At the HSE06 on r²SCAN geometries level, an O atom (bonded to 4 In; 2.74 Å from the defect) at interstitial H (charge -1; as H on metal; nearest metals In at 1.9 Å, In at 2.0 Å, Zn at 2.7 Å, In at 2.9 Å and In at 3.5 Å) in amorphous In-Zn-O with In:Zn = 5:1 (remark: such values missed their lab check; a learned potential made the glass; usually not the lowest form at this charge; includes a lasting rearrangement of the glass) shows a quadrupole coupling C_Q of ¹⁷O of -1.46 MHz.

At the r²SCAN on r²SCAN+rVV10 geometries level, antimony-doped 2H-MoSe2 (P63/mmc) at a doping level of 6.7×10²⁰ atoms/cm³ (2.08% Se-site substitution) (bulk layered structure, periodically repeated neutral impurities, r2SCAN+rVV10 lattice of the pure host, spin-orbit coupling not included) (remark: not checked against measurements) shows a Fermi level below the valence band edge (undoped host with as many holes in rigid bands) of 0.287 eV and a density of states at the Fermi level (undoped host with as many holes in rigid bands) of 3.8e+21 per eV per cm³.